Calculated properties

With PBEsol, we obtain for a neutral C-on-Si antisite in Ti5Si3C (P63/mcm) (36-atom cell) an electronic density of states near the Fermi level (within about 0.4 eV) of 0.550 states/eV per atom.
With r²SCAN, we obtain for ZrTaHfN<sub>3</sub> (P3m1) an electronic density of states near the Fermi level (within about 0.4 eV) of 0.338 states/eV per atom.
With vdW-DF-C09, we obtain for Br substituting for S (next to 3 V) in ScVS2Se2 (P3m1) (1 in 8) an electronic density of states near the Fermi level (within about 0.4 eV) of 0.534 states/eV per atom, a spin polarisation of the electronic states near the Fermi level of -11.97 %, a total spin magnetic moment of the cell of 2.097 μ_B and a largest local magnetic moment (spin contribution) of 0.549 μ_B.
Calculations on Cd<sub>3</sub>Sc (P6<sub>3</sub>/mmc) with r²SCAN yield an electronic density of states near the Fermi level (within about 0.4 eV) of 0.541 states/eV per atom.
Calculations on neutral antisite Ti on the Ta sublattice in TiTa<sub>2</sub>C<sub>3</sub> (Immm) (30-atom cell) with vdW-DF yield an electronic density of states near the Fermi level (within about 0.4 eV) of 0.308 states/eV per atom.
Calculations on Hf<sub>2</sub>CSn MAX phase with PBE yield an electronic density of states near the Fermi level (within about 0.4 eV) of 0.359 states/eV per atom.
With GFN1-xTB (tight binding), we obtain for Cl substituting for S (site 3 of 4) in W2NbS4Se2 (Cm) (25% Cl) (remark: doubtful: the average over energy may be far from the value at the Fermi level itself, and can even change the other way) an electronic density of states near the Fermi level (within about 0.4 eV) of 0.032 states/eV per atom.
With PBE, we obtain for Cl replacing S (next to 2 Hf and 1 Sn) in a sheet of SnHfS<sub>4</sub> (6.25% Cl) an electronic density of states near the Fermi level (within about 0.4 eV) of 0.100 states/eV per atom.
With PBE, we obtain for HfN (I4/mmm) (under +0.75% of biaxial strain in the (001) plane) an electronic density of states near the Fermi level (within about 0.4 eV) of 0.307 states/eV per atom.
With PBEsol, we obtain for Ta replacing Nb in Co<sub>4</sub>MoNb (F-43m) (1 in 4) an electronic density of states near the Fermi level (within about 0.4 eV) of 1.649 states/eV per atom.
Calculations on Zr replacing Ti in NbTiCN (R3m) (1 in 7) with PBE yield an electronic density of states near the Fermi level (within about 0.4 eV) of 0.347 states/eV per atom.
With LDA, we obtain for fcc Ir (Fm-3m) an electronic density of states near the Fermi level (within about 0.4 eV) of 0.973 states/eV per atom.
With PBE+D3(BJ), we obtain for As replacing Se in VSe<sub>2</sub> (P-3m1) (under +1.5% of biaxial strain in the (0001) plane, 1 in 16) an electronic density of states near the Fermi level (within about 0.4 eV) of 0.648 states/eV per atom, a spin polarisation of the electronic states near the Fermi level of -0.82 % and a largest local magnetic moment (spin contribution) of 0.721 μ_B.
With PBEsol, we obtain for Sb replacing Mo (site 1 of 2) in MoTiN<sub>2</sub> (P3m1) (1 in 8) an electronic density of states near the Fermi level (within about 0.4 eV) of 0.475 states/eV per atom.
With MS2, we obtain for Fe2CoNi (Pmma) an electronic density of states near the Fermi level (within about 0.4 eV) of 0.793 states/eV per atom, a spin polarisation of the electronic states near the Fermi level of -47.68 % and a largest local magnetic moment (spin contribution) of 2.719 μ_B.
With PBEsol, we obtain for ZrHfN<sub>2</sub> (P-6m2) (under -1.2% of biaxial strain in the (0001) plane) an electronic density of states near the Fermi level (within about 0.4 eV) of 0.255 states/eV per atom.
Calculations on YLa (P3m1) with r²SCAN yield an electronic density of states near the Fermi level (within about 0.4 eV) of 1.464 states/eV per atom.
Calculations on Cd replacing Sn (site 4 of 4) in Sn<sub>2</sub>CuAg<sub>5</sub> (Pm) (25% Cd) with r²SCAN yield an electronic density of states near the Fermi level (within about 0.4 eV) of 0.282 states/eV per atom.
With rSCAN, we obtain for W<sub>3</sub>GeSi<sub>5</sub> (Cm) an electronic density of states near the Fermi level (within about 0.4 eV) of 0.115 states/eV per atom.
Calculations on Au substituting for Ru in hcp Ru (P63/mmc) (6.25% Au) with LDA yield an electronic density of states near the Fermi level (within about 0.4 eV) of 0.891 states/eV per atom.
With PBE, we obtain for Pt substituting for Co in RuCo3Si4 (R3) (1 in 12) (remark: doubtful) an electronic density of states near the Fermi level (within about 0.4 eV) of 0.482 states/eV per atom and a spin polarisation of the electronic states near the Fermi level of -22.48 %.
Calculations on W replacing Ta in Ru<sub>2</sub>NbTa (P4/mmm) (1 in 8) with PBE yield an electronic density of states near the Fermi level (within about 0.4 eV) of 0.868 states/eV per atom.
With PBEsol, we obtain for Al<sub>2</sub>Th (Fd-3m) an electronic density of states near the Fermi level (within about 0.4 eV) of 0.833 states/eV per atom.
With optB88-vdW, we obtain for As substituting for Se (site 4 of 4) in TiPt2S2Se4 (P3m1) (6.25% As) an electronic density of states near the Fermi level (within about 0.4 eV) of 0.362 states/eV per atom.
Calculations on a neutral O interstitial defect in Ru<sub>3</sub>Ta (Pm-3m) (32-atom cell) with r²SCAN yield an electronic density of states near the Fermi level (within about 0.4 eV) of 0.905 states/eV per atom.
Calculations on a neutral C vacancy in Ti3CN2 (P-3m1) (48-atom cell) with r²SCAN+rVV10 yield an electronic density of states near the Fermi level (within about 0.4 eV) of 0.347 states/eV per atom.
Calculations on Zr replacing Nb in NbHfC<sub>2</sub> (R-3m) (1 in 7) with PBEsol yield an electronic density of states near the Fermi level (within about 0.4 eV) of 0.285 states/eV per atom.
With LDA, we obtain for Nb replacing Ti in rocksalt TiN (Fm-3m) (3.7% Nb) an electronic density of states near the Fermi level (within about 0.4 eV) of 0.412 states/eV per atom.
With LDA, we obtain for WMoTe4 (Pm) an electronic density of states near the Fermi level (within about 0.4 eV) of 0.341 states/eV per atom.
Calculations on Si2GeC (P-4m2) with PBEsol yield an electronic density of states near the Fermi level (within about 0.4 eV) of 0.212 states/eV per atom.
With AM05, we obtain for WGeSi (I4mm) an electronic density of states near the Fermi level (within about 0.4 eV) of 0.206 states/eV per atom.
Calculations on Pb replacing Cd (next to 8 Cd and 2 Sb) in SnCd<sub>6</sub>Sb (P4/mmm) (16.7% Pb) with PBE+D3(BJ) yield an electronic density of states near the Fermi level (within about 0.4 eV) of 0.420 states/eV per atom.